| compound | space group | theory | result |
|---|---|---|---|
| NaTlHgCl4 | P2_1/m | r2SCAN+rVV10 | number of 6s electrons per thallium atom in filled states 2.0; normalized first moment of the occupied Tl 6s projected density of states about the VBM -2.91 eV; number of 6p electrons per thallium atom in filled states 0.7; number of 5d electrons per mercury atom in filled states 10; normalized first moment of the occupied Hg 5d projected density of states about the VBM -5.54 eV; number of 3p electrons per chlorine atom in filled states 5.6 |
| CsCo2PaO6 | Cmcm | r2SCAN+U | number of 5f electrons per protactinium atom in filled states 1.5; normalized first moment of the occupied Pa 5f projected density of states about the VBM -1.79 eV; number of 2p electrons per oxygen atom in filled states 4.9; normalized first moment of the occupied O 2p projected density of states about the VBM -2.12 eV |
| NbSbO4 | Pnna | r²SCAN | number of 2p electrons per oxygen atom in filled states 4.9; normalized first moment of the occupied O 2p projected density of states about the VBM -3.01 eV |
| K2MnInCl6 | P-1 | r2SCAN+U+rVV10 | number of 5p electrons per indium atom in filled states 1.1; number of 3p electrons per chlorine atom in filled states 5.6; normalized first moment of the occupied Cl 3p projected density of states about the VBM -3.19 eV |
| RhSbTe | P2_13 | r²SCAN | number of 5s electrons per tellurium atom in filled states 1.8; normalized first moment of the occupied Te 5s projected density of states about the VBM -11.72 eV; number of 5p electrons per tellurium atom in filled states 4.1; normalized first moment of the occupied Te 5p projected density of states about the VBM -3.49 eV |
| Ti2AlSn | P4/mmm | r²SCAN | number of 5p electrons per tin atom in filled states 3.0; band center ε_5p − E_F of occupied Sn states -3.80 eV |
| Cs6PtCl2 | Pnnm | r2SCAN+rVV10 | number of 5p electrons per cesium atom in filled states 6.0; band center ε_5p − E_F of occupied Cs states -10.76 eV; number of 5d electrons per platinum atom in filled states 9.7; band center ε_5d − E_F of occupied Pt states -1.95 eV; number of 3p electrons per chlorine atom in filled states 5.8; band center ε_3p − E_F of occupied Cl states -5.15 eV |
| CrCoNi | Imm2 | r²SCAN | number of 3d electrons per chromium atom in filled states 5.1; band center ε_3d − E_F of occupied Cr states -2.31 eV; number of 3d electrons per cobalt atom in filled states 7.7; band center ε_3d − E_F of occupied Co states -2.51 eV; number of 3d electrons per nickel atom in filled states 8.8; band center ε_3d − E_F of occupied Ni states -2.21 eV |
| vacancy-ordered double perovskite cesium hexabromoplatinate | - | r2SCAN+rVV10 | number of 5p electrons per cesium atom in filled states 6.0; normalized first moment of the occupied Cs 5p projected density of states about the VBM -6.34 eV; number of 5d electrons per platinum atom in filled states 8.3; normalized first moment of the occupied Pt 5d projected density of states about the VBM -3.22 eV; number of 4p electrons per bromine atom in filled states 5.4; normalized first moment of the occupied Br 4p projected density of states about the VBM -1.42 eV |
| Sr2MgAs2 | Cmc2_1 | r2SCAN+rVV10 | number of 4s electrons per arsenic atom in filled states 1.8; normalized first moment of the occupied As 4s projected density of states about the VBM -9.52 eV; number of 4p electrons per arsenic atom in filled states 5.0; normalized first moment of the occupied As 4p projected density of states about the VBM -1.37 eV |
| Ag2Au4Zn9 | P-3m1 | r²SCAN | number of 4d electrons per silver atom in filled states 9.9; band center ε_4d − E_F of occupied Ag states -5.29 eV; number of 5d electrons per gold atom in filled states 9.8; band center ε_5d − E_F of occupied Au states -5.32 eV; number of 3d electrons per zinc atom in filled states 10; band center ε_3d − E_F of occupied Zn states -8.00 eV |
| Mg5Rh2AgBi2 | P4/mbm | r²SCAN | number of 4d electrons per rhodium atom in filled states 8.9; band center ε_4d − E_F of occupied Rh states -1.99 eV; number of 4d electrons per silver atom in filled states 9.9; band center ε_4d − E_F of occupied Ag states -5.45 eV; number of 6s electrons per bismuth atom in filled states 1.9; band center ε_6s − E_F of occupied Bi states -11.11 eV |
| wurtzite-stannite Ag2HgSnSe4 | - | r2SCAN+rVV10 | number of 4d electrons per silver atom in filled states 9.8; band center ε_4d − E_F of occupied Ag states -3.48 eV; number of 5d electrons per mercury atom in filled states 10; band center ε_5d − E_F of occupied Hg states -6.93 eV; number of 5s electrons per tin atom in filled states 1.3; band center ε_5s − E_F of occupied Sn states -8.52 eV |
| C17H13NO4Ti | P2_1 | r2SCAN+rVV10 | number of 2p electrons per nitrogen atom in filled states 3.5; normalized first moment of the occupied N 2p projected density of states about the VBM -4.82 eV; number of 1s electrons per hydrogen atom in filled states 0.7; normalized first moment of the occupied H 1s projected density of states about the VBM -5.73 eV; number of 3d electrons per titanium atom in filled states 2.3; normalized first moment of the occupied Ti 3d projected density of states about the VBM -1.47 eV |
| V4ZnC2Sb | P-6m2 | r²SCAN | number of 5s electrons per antimony atom in filled states 1.6; band center ε_5s − E_F of occupied Sb states -10.45 eV; number of 5p electrons per antimony atom in filled states 3.5 |
| Hf2Co3Zn2 | C2/m | r²SCAN | number of 5d electrons per hafnium atom in filled states 3.4; band center ε_5d − E_F of occupied Hf states -2.58 eV; number of 3d electrons per cobalt atom in filled states 7.9; band center ε_3d − E_F of occupied Co states -2.24 eV; number of 3d electrons per zinc atom in filled states 9.9; band center ε_3d − E_F of occupied Zn states -7.46 eV |
| CsKLiBr3 | Cmcm | r2SCAN+rVV10 | number of 5p electrons per cesium atom in filled states 6.0; normalized first moment of the occupied Cs 5p projected density of states about the VBM -6.43 eV; number of 3p electrons per potassium atom in filled states 6.0; normalized first moment of the occupied K 3p projected density of states about the VBM -11.37 eV; number of 4p electrons per bromine atom in filled states 5.8; normalized first moment of the occupied Br 4p projected density of states about the VBM -0.71 eV |
| ordered ScCd0.2Zn0.8 | P4/mmm | r²SCAN | number of 3d electrons per scandium atom in filled states 2.1; band center ε_3d − E_F of occupied Sc states -1.55 eV; number of 4d electrons per cadmium atom in filled states 9.9; band center ε_4d − E_F of occupied Cd states -9.01 eV; number of 3d electrons per zinc atom in filled states 9.9; band center ε_3d − E_F of occupied Zn states -7.24 eV |
| AgAlMo2O8 | C2/c | r²SCAN | number of 2p electrons per oxygen atom in filled states 4.8; normalized first moment of the occupied O 2p projected density of states about the VBM -3.19 eV |
| Au2SiSb | R-3m | r²SCAN | number of 5d electrons per gold atom in filled states 9.5; band center ε_5d − E_F of occupied Au states -5.24 eV; number of 3p electrons per silicon atom in filled states 2.9; band center ε_3p − E_F of occupied Si states -4.01 eV; number of 5s electrons per antimony atom in filled states 1.9; band center ε_5s − E_F of occupied Sb states -9.17 eV |
| HfZrNbPd | P4mm | r²SCAN | number of 4d electrons per palladium atom in filled states 9.2; band center ε_4d − E_F of occupied Pd states -3.86 eV |
| AlPSe3 | C2/m | r2SCAN+rVV10 | number of 3p electrons per aluminum atom in filled states 1.7; number of 3p electrons per phosphorus atom in filled states 3.0; number of 4p electrons per selenium atom in filled states 4.4; normalized first moment of the occupied Se 4p projected density of states about the VBM -2.86 eV |
| Y2Ga4Al3 | Cmce | r²SCAN | number of 3p electrons per aluminum atom in filled states 2.1; band center ε_3p − E_F of occupied Al states -4.02 eV |
| TiCu4Al | Cmmm | r²SCAN | number of 3d electrons per titanium atom in filled states 3.1; band center ε_3d − E_F of occupied Ti states -2.44 eV; number of 3d electrons per copper atom in filled states 9.7; band center ε_3d − E_F of occupied Cu states -3.85 eV; number of 3p electrons per aluminum atom in filled states 2.9; band center ε_3p − E_F of occupied Al states -4.09 eV |
| RbFeCrF6 | C2 | r2SCAN+U | number of 2p electrons per fluorine atom in filled states 5.7; normalized first moment of the occupied F 2p projected density of states about the VBM -5.14 eV |
| V5W3O20 | P-1 | r2SCAN+U | number of 3d electrons per vanadium atom in filled states 2.9; normalized first moment of the occupied V 3d projected density of states about the VBM -4.04 eV; number of 5d electrons per tungsten atom in filled states 3.0; normalized first moment of the occupied W 5d projected density of states about the VBM -5.75 eV; number of 2p electrons per oxygen atom in filled states 4.8; normalized first moment of the occupied O 2p projected density of states about the VBM -4.05 eV |
| KTl2InF6 | I4/m | r²SCAN | number of 3p electrons per potassium atom in filled states 6.0; normalized first moment of the occupied K 3p projected density of states about the VBM -10.12 eV; number of 6s electrons per thallium atom in filled states 1.8; normalized first moment of the occupied Tl 6s projected density of states about the VBM -1.93 eV; number of 6p electrons per thallium atom in filled states 0.4; normalized first moment of the occupied Tl 6p projected density of states about the VBM -2.33 eV |
| UH2Cl2 | R-3m | r2SCAN+rVV10 | number of 6d electrons per uranium atom in filled states 2.3; number of 5f electrons per uranium atom in filled states 2.9; normalized first moment of the occupied U 5f projected density of states about the VBM -1.02 eV; number of 1s electrons per hydrogen atom in filled states 0.9; normalized first moment of the occupied H 1s projected density of states about the VBM -4.03 eV; number of 3p electrons per chlorine atom in filled states 5.2 |
| CsSnSbF6 | P3 | r²SCAN | number of 5s electrons per antimony atom in filled states 1.6; normalized first moment of the occupied Sb 5s projected density of states about the VBM -5.74 eV; number of 5p electrons per antimony atom in filled states 1.2; normalized first moment of the occupied Sb 5p projected density of states about the VBM -4.18 eV; number of 2p electrons per fluorine atom in filled states 5.6; normalized first moment of the occupied F 2p projected density of states about the VBM -3.69 eV |
| LaZn11Ga | C2/m | r²SCAN | number of 5d electrons per lanthanum atom in filled states 3.4; band center ε_5d − E_F of occupied La states -2.37 eV; number of 4f electrons per lanthanum atom in filled states 0.2; band center ε_4f − E_F of occupied La states -1.82 eV; number of 3d electrons per zinc atom in filled states 10; band center ε_3d − E_F of occupied Zn states -7.86 eV |
| C24H27NO6 | P1 | r2SCAN+rVV10 | number of 2p electrons per carbon atom in filled states 2.7; normalized first moment of the occupied C 2p projected density of states about the VBM -5.37 eV; number of 1s electrons per hydrogen atom in filled states 0.6; normalized first moment of the occupied H 1s projected density of states about the VBM -6.13 eV; number of 2p electrons per oxygen atom in filled states 4.5; normalized first moment of the occupied O 2p projected density of states about the VBM -4.73 eV |
| Ac2Ir5B4 | Fmmm | r²SCAN | number of 2p electrons per boron atom in filled states 2.5; band center ε_2p − E_F of occupied B states -4.96 eV |